According to PET-MAD-S 1.6 (machine-learned potential), a neutral V_K center (9-fold site) in Cs3RbK2Bi2 [P3m1] (vs. pure elements, 32 atoms/cell) has a formation energy of 1.04 eV.

At the HSE06 hybrid DFT level, a neutral Zn vacancy (site 2 of 4) in Mg3Zn4S7 [Cm] (42-atom cell) shows a theoretical widest gap near the Fermi level of 3.045 eV, a net spin moment of the cell of 2 μB and a largest spin moment on one atom of 0.326 μB.

According to HSE06 hybrid DFT, a thin film exposing the (10-10) face of MgLaPd2Ge2 (slab thickness of about 8 Å, indexed in the ordered cell, Pd atoms nearest the surface replaced with Ag) (remark: doubtful) has a density of states within about 0.2 eV of the Fermi level of 0.513 states/eV per atom.

According to BEEF-vdW, a 2D form of TiMoS4 [Cm] (2-layer slab) has an ionization energy of 6.53 eV.